Computed values

DFT (PBE) gives SiC₃ (Cc) a mixing energy relative to Si and C in the Ia3̄ structure of 83.67 meV atom⁻¹.